compound	symmetry	case	functional	remark	result
α-Al2O3 (surface orientation (0001), no adsorbates)	-	ordered monolayer of C6H6O (R-OH → RO* + H*, R = phenyl, H* on a surface anion), 3.41 molecules/nm², 2 per cell	rev-vdW-DF2	this kind of calculation missed its lab check; such tilts were far too large	avg. tail tilt vs. surface normal 53 °
amorphous 5:1:3 indium-gallium-zinc oxide	-	O atom (bonded to 3 In and 1 Zn at 2.07 to 2.29 Å), defect-free, melt-quenched sample 2	r²SCAN with semicore states	such values missed their lab check; a learned potential made the glass	¹⁷O quadrupole coupling C_Q (eQV_zz/h) 2.56 MHz
H adatom on Ru(0001) already carrying 7.9 Cl atoms/nm²	-	slab cell with a surface area of 1.02 nm²	r²SCAN+rVV10//rev-vdW-DF2	the same calculation in rev-vdW-DF2 missed its lab check on clean surfaces	formation energy relative to H2(g) -0.11 eV; ΔΔE_ads vs. clean surface (positive = weaker binding) 0.62 eV
gaseous SnClBr3	-	name: tribromochlorotin	B2GP-PLYP-D3(BJ)//ωB97X-D3(BJ)	not checked against measurements	VIE 11.07 eV; adiabatic IP 10.35 eV; vertical EA 1.58 eV; adiabatic electron affinity EA_ad 2.59 eV; negative-ion vertical detachment energy 3.52 eV
free-standing 1T-ZrS2 monolayer with W at the Zr site	-	-	rev-vdW-DF2	such values missed their lab check	trap level Et − Ev (+2/+1) 0.20 eV; trap depth Ec − Et (+2/+1) 0.94 eV; (+2/+1) charge transition level relative to the vacuum level -6.40 eV; trap level Et − Ev (+1/0) 0.57 eV; trap depth Ec − Et (+1/0) 0.57 eV; (+1/0) charge transition level relative to the vacuum level -6.02 eV
loss of one O atom from adsorbed HCO to the surface, forming CH* and O*, on Si-terminated NiSi2(111)	-	-	r²SCAN+rVV10//rev-vdW-DF2	not checked against measurements	reaction energy E_rxn, non-interacting separate adsorbates 0.21 eV
gas-phase dissociative ionization e⁻ + SnMe3Cl → SnMe3 + Cl⁺ + 2 e⁻	-	-	B2GP-PLYP-D3(BJ)//ωB97X-D3(BJ)	not checked against measurements	thermochemical threshold at 0 K 17.13 eV
Si(111) with a monolayer of H (one on each outermost Si atom)	-	etch step (*Si)3SiBr + Br2(g) → (*Si)2SiBr2 + *SiBr (Br2 breaking the Si-Si back bond), A_cell = 1.15 nm²	HSE06-D3(BJ)//r²SCAN+rVV10	r2SCAN+rVV10 missed its lab check on barriers; a lower path may exist	energy barrier from the adsorbed reactants to the transition state 1.45 eV; barrier height relative to the separated reactants 1.10 eV; reverse barrier from an intermediate 0.37 eV; overall activation energy (maximum energy increase from any state to any subsequent state) 1.45 eV
freestanding (001)-oriented ZrO2 thin film 6 cation layers thick, cut from the ferroelectric orthorhombic Pca2_1 phase	-	bulk polarization along c, pristine surfaces, named by the polarization of the unrelaxed slab	r²SCAN on r²SCAN+rVV10 geometries	not checked against measurements	parent bulk phase energy with the monoclinic (P21/c) bulk set to zero 50.0 meV per cation
HfSiO4	I41/amd	Al on Si's site, charge -1, D2d symmetry, local vibrational mode: the only one, 2-fold degenerate, in a phonon gap	PBEsol at r²SCAN's lattice	its lab check passed, but had no case like this	mode frequency (harmonic) 818 cm⁻¹
amorphous In2O3 (a-In2O3)	-	In atom (bonded to 5 O; 2.99 Å from the defect) at interstitial H (charge -1; as a hydroxyl; nearest metals In at 2.3 Å, In at 2.6 Å, In at 2.7 Å, In at 2.8 Å and In at 3.0 Å)	r²SCAN	such values missed their lab check, which had only other elements; a learned potential made the glass; it may ionize in a larger cell; metals trap two of the electrons, and in HSE06 such forms are almost never as stable as charge +1; includes a lasting rearrangement of the glass	C_Q (e²qQ/h) of ¹¹⁵In 188 MHz; quadrupole asymmetry parameter η 0.87
tetragonal (P42/nmc) HfO2 with Gd on 3.12% of the cation sites, Sc on 3.12% of the cation sites and compensating vacancies on 1.56% of the O sites	-	stress-free, one quasi-random Hf30GdScO63 cell	r²SCAN	the same calculation in r2SCAN+rVV10 missed its lab check; the tetragonal cell is distorted, and is tetragonal only on average	total energy difference with respect to the polar Pca2_1 polymorph 37.4 meV per formula unit